formula, case, functional, remark, "standard Gibbs energy change (ΔG°, 25 °C) [kJ mol⁻¹]"
"aqueous conversion of [AsO3(H3SiO4)]²⁻ (tetrahedral, singlet, ligand bound by 1 O, protonated at O ×3) to [AsO2(H2SiO4)(OH)]²⁻ (tetrahedral, singlet, ligand bound by 1 O, protonated at O ×2)", "balanced by liquid water; ligand, in any protonation state: silicate", PBE0-D3(BJ)/SMD//B3LYP-D4 with no outer waters, not checked against measurements, -1.5